Computed values

CsHf2Se3F3 in P-3 | r2SCAN+rVV10 | ε(0): 19.3
O3-NaTiO2 | DFT-r2SCAN | signed spin polarisation of the current (majority +, minority −): 0.0 % | minimum plasma energy ħω_p over all directions: 0.04 eV | free-carrier plasma frequency along the direction where it is highest: 2.87 eV | resistivity–mean free path product: 26.3 10⁻¹⁶ Ω m² | ρ × λ (best axis): 17.5 10⁻¹⁶ Ω m² | vF (rms): 2.75 10⁵ m/s
(HF)(NF3) in P21 | r2SCAN+D4 | ΔEf: -0.91 eV per atom
CaNbO3(OH) in Pca21 | DFT-HSE06 | calculated band gap Eg: 4.82 eV